Calculated properties

gas-phase reaction BMe2(OEt) → BMe2 + OEt / ωB97M-V//PBE0-D3(BJ) in PySCF (remark: not checked against measurements) / bond dissociation enthalpy at 298 K: 570.2 kJ/mol
wurtzite-type GaN with indium substituted on 33.3% of the cation sites, (0001) layer biaxially strained by -3%, one Ga32In16N48 quasirandom cell, no configurational averaging / DFT (PBEsol) (remark: not checked against measurements) / piezoelectrically stiffened longitudinal sound velocity along the c axis: 7.43 km/s
elementary step MoO2(C2H5)Cl* + H* → MoO2Cl* + C2H6* on Mo(110) / rev-vdW-DF2 (remark: further bonds break past the saddle) / Mo-C bond length in the transition state (breaking bond): 2.29 Å / TS C···H distance (bond formation): 1.44 Å / magnitude of the imaginary frequency at the transition state in the rigid-slab approximation: 684 1/cm / Bader charge on the adsorbate in the transition state (net): -1.82 e / ZPE(TS) − ZPE(reactant state): 0.04 eV
AlN(0001), with NH2 on three in four of the top Al atoms and NH3 on the rest, reaction N-H* + Mo(C6H6)2 → N-Mo(C6H6)(C6H6·H)*, 1.00 nm² cell, gas at 10 Pa / transition-state theory on r2SCAN+rVV10 (remark: this method missed its lab check on sticking probabilities; a lower path may exist; an upper limit; the polar slab has an unscreened field; with estimated vibrations) / log10(A / s⁻¹) for the reaction from the adsorbed state at 250 °C: 12.0 / log k (base 10, k in s⁻¹) for the surface reaction from the adsorbed state at 250 °C: -22.1
the gas-phase dissociative ionization e⁻ + CHCl2I → CHClI + Cl⁺ + 2 e⁻ / r2SCAN-D4//ωB97X-D3(BJ) / thermodynamic threshold energy at 0 K: 15.99 eV
alpha-gallium mononitride, Zn_{Ga}–H_{i} center, charge 0, C3v symmetry, local vibrational mode: the highest of 3, mainly a stretch of N-H / DFT (r2SCAN) / 1D anharmonic fundamental frequency along this mode: 3387 1/cm / anharmonic v = 0 → 2 transition wavenumber: 6667 1/cm / anharmonic fundamental wavenumber with deuterium substituted for hydrogen: 2487 1/cm / anharmonic H/D frequency ratio: 1.362 / relative anharmonic shift from the harmonic wavenumber: -3.5 %
gaseous Si(NEt2), name: (diethylamido)silicon / ωB97M-V//ωB97X-D3(BJ) / ΔE for cation relaxation from the neutral equilibrium structure: -0.26 eV
reaction Ru(hfac)* + O* → Ru* + CF3C(O)2CHC(CF3)O* on Ru(0001), hfac: hexafluoroacetylacetonate / harmonic transition-state theory on r2SCAN+rVV10//rev-vdW-DF2 (remark: the same calculation in rev-vdW-DF2 missed its lab check on barriers; the saddle is only one stage's, and another may be higher; a lower path, on which other bonds change too, may exist; the barrier may be far too high, as the path may not begin at the reactant's lowest pose; DFT didn't follow the whole path) / log10 of the forward rate constant in site⁻¹ s⁻¹ at 200 °C and unit coverages: -15.9 / log10 of the forward rate constant in site⁻¹ s⁻¹ at 300 °C and unit coverages: -10.8 / log10 of the forward rate constant in site⁻¹ s⁻¹ at 400 °C and unit coverages: -7.2 / log10 of the site-normalized backward rate constant in s⁻¹ at unit coverages, 300 °C: 0.2
gaseous Ti(OMe), name: methoxotitanium / PBE0-D3(BJ)//ωB97X-D3(BJ) (remark: not checked against measurements) / anion vertical electron detachment energy (VEDE): 0.66 eV
wurtzite-type AlN with scandium substituted on 33.3% of the cation sites, uniform switching path through layered-hexagonal, (0001) film, ε_biax = 0%, one quasirandom Al32Sc16N48 cell / HSE06 on r2SCAN+rVV10 geometries (remark: not checked against measurements) / ferroelectric switching energy barrier: 227.4 meV per formula unit
aqueous cleavage of the Si-F bond of Si(SiH3)3-F (a cluster model of silicon after a halogen's etch) by HO2⁻ (keeping its O-O bond), 3 added explicit waters, c(etchant) = 1 mol/L, along the associative path / ωB97M-V/SMD//B3LYP-D4 (remark: this method missed its lab check) / free energy of activation ΔG_act (25 °C, max. rise from reactants or any prior minimum, even off-path): 43.2 kJ/mol / per-bond log10 TST rate (rate in s⁻¹) for 1 M etchant at T = 25 °C: 5.2 / log10 of the bimolecular Eyring rate constant per bond (L mol⁻¹ s⁻¹, 25 °C, dilute limit): 7.2
NiAl (Pm-3m), In on Ni's site / DFT (r2SCAN) (remark: not checked against measurements) / heat of solution of indium (references: bulk In and bulk Ni): 3.23 eV